PBE run on Co₃PdSiGe [Pm, monoclinic] finished: mean Pd-site bond distance (CN = 13) = 2.672 Å
PBE+D3(BJ) run on GaB₃N₃Sb [Cm, monoclinic] finished: atomic volume = 12 Å³/atom